WC gives Cs2MnF2Br4 (I4/mmm) a computed band gap of 0.6 eV.